First-principles data

crystal & symmetry & functional & calculated Kane energy at the minimum direct band gap [eV] \\
\hline
CaCdO2 & I41/amd & DFT (r2SCAN) & 3.47 \\
CaLa$_2$GeCl$_4$ & R-3m, #166 & r2SCAN+rVV10 & 1.06 \\
ThZr2GeO8 & I-42m & DFT (r2SCAN) & 0.06 \\
CdTiO3 & Pnma & DFT (r2SCAN) & 0.00 \\